* 4H-Ag, initial space group P63/mmc: PET-MAD-S 1.6 (machine-learned potential) total energy with respect to the face-centered cubic phase 3.00 meV per atom
* hcp Ca (space group P63/mmc), started as hcp: MEAM (force field) total energy with respect to the face-centered cubic phase 5.02 meV per atom
* Pb (space group Im-3m): PET-OMat-S (machine-learned potential) total energy with respect to the face-centered cubic phase 16.40 meV per atom